Computed values

Q: What does PBEsol ΔSCF on r2SCAN geometries give for Cd on Ga's site in wurtzite GaN [P63mc] (charge -1, atom: N with 3 Ga at 1.89 to 1.90 Å and 1 Cd at 2.18 Å, 2.2 Å from the defect) (remark: such values missed their lab check)?
A: The core-level N 1s binding-energy shift (relative to the perfect crystal) is -0.97 eV.

Task: estimate the HSE06 ΔSCF on r2SCAN+rVV10 geometries result for an N atom (in C9H24HfN3; bonded to 2 C and Hf; one of 3 alike) of the adsorbed product of the step Si-H* + Hf(NEtMe)4 → Si-Hf(NEtMe)3* + HNEtMe on H-terminated Si(100)-(2×1) (one H per dimer atom) (coverage 0.85 per nm²) (remark: not checked against measurements; the product may have lower forms).
Answer: core-level N 1s binding-energy shift (relative to N bonded to 2 C and Hf in gaseous Hf(NEtMe)4) -0.03 eV

Q: What does r2SCAN ΔSCF on r2SCAN+rVV10 geometries give for an N atom (in C6H14NSi; bonded to 2 C and Si) of reacted SiH3(NiPr2) (split into C6H14NSi (on N and Si), H (on Si) and 2 × H (on N)) on bare β-Si3N4(0001) (coverage 0.67 per nm²) (remark: not checked against measurements; the surface is metastable, as it has a lower form; other products may be lower)?
A: The core-level N 1s binding-energy shift (relative to N bonded to 2 C and Si in gaseous SiH3(NiPr2)) is -0.21 eV, the initial-state part of the N 1s shift (relative to N bonded to 2 C and Si in gaseous SiH3(NiPr2)) is 0.95 eV and the final-state (screening) part of the N 1s shift (relative to N bonded to 2 C and Si in gaseous SiH3(NiPr2)) is -1.16 eV.

Task: estimate the PBEsol ΔSCF on r2SCAN geometries result for an N atom (bonded to 1 N at 1.34 Å and 3 Ti at 2.03 to 2.08 Å; 2.5 Å from the defect's centre; 0.4 Å into the electrode from the electrode's outer plane) at interstitial F (2.4 Å into the electrode from the electrode's outer plane) in a stack of TiN(001)/monoclinic ZrO2(010)/TiN(001) capacitor with excess oxygen (5.5 atoms/nm²) (remark: atoms' shifts narrowly missed their lab check; one small model of the interface; includes a wider rearrangement of the stack; atoms move off their sites).
Answer: core-level N 1s binding-energy shift (relative to the same atom without the defect) 0.73 eV, initial-state part of the N 1s shift (relative to the same atom without the defect) 0.45 eV and final-state (screening) part of the N 1s shift (relative to the same atom without the defect) 0.28 eV

Q: What does PBEsol ΔSCF on r2SCAN+rVV10 geometries give for an N atom (bonded to 2 C and Ta, and to Hf of the surface) of intact adsorbed Ta(NMe2)5 on a-HfO2 (6.7 OH/nm²) (coverage 0.84 per nm²) (remark: not checked against measurements; one small patch, and a learned potential made the glass; a bond of the surface opens)?
A: The core-level N 1s binding-energy shift (relative to N bonded to 2 C and Ta in gaseous Ta(NMe2)5, a mean over 5 such atoms) is -0.36 eV.

Q: What does HSE06 ΔSCF give for an N atom (bonded to 4 Ga at 1.88 to 2.04 Å; 1.9 Å from the defect's centre; 1.5 Å into the GaN from the interface at the Ga face (0001) of GaN) at a Ga dangling bond (backed by three N) (charge +1; 1.2 Å into the GaN from the interface at the Ga face (0001) of GaN) in a stack of HfO2 on (0001)-oriented GaN (remark: atoms' shifts narrowly missed their lab check; one small model of the interface)?
A: The core-level N 1s binding-energy shift (relative to the mean line inside the GaN without the defect) is 0.82 eV.

Task: estimate the RPBE ΔSCF on r2SCAN+rVV10 geometries result for an N atom (in C8H21N2Si; bonded to 2 C and Si; one of 2 alike) of reacted SiH2(NEt2)2 (split into C8H21N2Si (on O) and H (on Mo)) on Mo(110), with half a layer of O in threefold hollows (2×1) (coverage 0.55 per nm²) (remark: not checked against measurements; other products may be lower).
Answer: core-level N 1s binding-energy shift (relative to N bonded to 2 C and Si in gaseous SiH2(NEt2)2, after adding the adsorbate-free surface's work function) -0.40 eV

Q: What does RPBE ΔSCF on r2SCAN+rVV10 geometries give for an N atom (bonded to 2 C and Si) of intact adsorbed SiH2(NEt2)2 on bare NiSi(010), in the setting Pnma, whose b is the shortest axis (coverage 0.44 per nm²) (remark: not checked against measurements; the thin slab distorts; the surface is metastable, as it has a lower form)?
A: The core-level N 1s binding-energy shift (relative to N bonded to 2 C and Si in gaseous SiH2(NEt2)2, after adding the adsorbate-free surface's work function) is -0.23 eV.

Q: What does PBEsol ΔSCF on HSE06 geometries give for an N atom (bonded to 4 Ga at 1.88 to 1.98 Å; 3.2 Å from the defect's centre; 1.6 Å into the GaN from the interface at the Ga face (0001) of GaN) at an N vacancy with added F (charge +2; 1.6 Å into the GaN from the interface at the Ga face (0001) of GaN) in a stack of Al0.25Ga0.75N/GaN(0001) with the Al0.25Ga0.75N coherently strained to the substrate (remark: atoms' shifts narrowly missed their lab check; one small model of the interface; the alloy is an ordered stand-in)?
A: The core-level N 1s binding-energy shift (relative to the mean line inside the GaN without the defect) is 0.87 eV, the initial-state part of the N 1s shift (relative to the mean line inside the GaN without the defect) is 0.89 eV and the final-state (screening) part of the N 1s shift (relative to the mean line inside the GaN without the defect) is -0.02 eV.

Q: What does RPBE ΔSCF on r2SCAN+rVV10 geometries give for an N atom (bonded to 2 C and Ti, and to W of the surface; one of 3 alike) of intact adsorbed Ti(NMe2)4 on adsorbate-free W(110) (coverage 0.88 per nm²) (remark: not checked against measurements; at best metastable, as a reacted form is lower)?
A: The core-level N 1s binding-energy shift (relative to N bonded to 2 C and Ti in gaseous Ti(NMe2)4, after adding the adsorbate-free surface's work function) is 0.58 eV.

Q: What does PBEsol ΔSCF on r2SCAN+rVV10 geometries give for an N atom (bonded to 2 C, and to Zn of the surface) of intact adsorbed pyridine on hydroxylated wurtzite ZnO(0001), with 5.6 bridging OH per nm² (coverage 0.92 per nm²) (remark: not checked against measurements; the slab has an unscreened polarization field; a bond of the surface opens; less sure, as electrons probably drifted into a level that the hole pulls down)?
A: The core-level N 1s binding-energy shift (relative to N bonded to 2 C in gaseous pyridine) is -1.04 eV.

Q: What does RPBE ΔSCF on r2SCAN+rVV10 geometries give for an N atom (in C2H6N; bonded to 2 C, and to 2 Ir of the surface) of the adsorbed product of the step Ti(NMe2)4 → Ti(NMe2)3* + NMe2* on adsorbate-free Ir(111) (coverage 0.98 per nm²) (remark: not checked against measurements; the product may have lower forms)?
A: The core-level N 1s binding-energy shift (relative to N bonded to 2 C and Ti in gaseous Ti(NMe2)4, after adding the adsorbate-free surface's work function) is 1.31 eV.